DFT results

Q: What does r²SCAN give for corundum-type vanadium(III) oxide (10-11) (4.0-Å-thick slab)?
A: The E_vac − EF is 4.15 eV.
Experiment gives V2O3 (R-3c) a work function of 4.9 eV (photoemission spectroscopy).

Q: What does r²SCAN+D3(BJ)-ATM give for Nb7Mo (100) (space group I4/mmm) (6.9-Å-thick slab)?
A: The E_vac − EF is 4.67 eV.

Task: estimate the HSE result for the (10-10) surface of Sc4RuZnGa2 (space group R-3m) (6.7 Å film).
Answer: E_vac − EF 3.50 eV

Q: What does HSE give for SrMgCu2Ga2 (11-20) (space group P-3m1) (8.5-Å-thick slab)?
A: The E_vac − EF is 3.61 eV.

Q: What does r²SCAN+SOC give for the (100) surface of CaScPt2Al (space group I-4m2) (6.2 Å film)?
A: The E_vac − EF is 3.54 eV.

Q: What does N12 give for Cr2ZnC (11-20) (space group R-3m) (8.4-Å-thick slab)?
A: The E_vac − EF is 3.41 eV.

Task: estimate the HSE result for a (10-10) film of CrPdP (~11 Å thick, outermost Cr replaced by W).
Answer: E_vac − EF 4.59 eV

Task: estimate the DFT-LDA result for WAs (110) (space group I4_1md) (7.1-Å-thick slab).
Answer: E_vac − EF 4.78 eV

Q: What does r²SCAN give for Fe3Ir (0001) (space group R-3m) (5.1-Å-thick slab)?
A: The E_vac − EF is 4.29 eV.

Task: estimate the PBEsol+SOC result for a (110) film of Mg2AuAg (~9 Å thick) (remark: doubtful).
Answer: E_vac − EF 4.08 eV

Task: estimate the HSE12s+SOC result for ScZrZn2 (110) (space group Fm-3m) (4.7-Å-thick slab).
Answer: E_vac − EF 3.42 eV

Q: What does optPBE-vdW give for Ba3LaO4 (110) (space group Pmn2_1) (11.5-Å-thick slab)?
A: The E_vac − EF is 2.44 eV.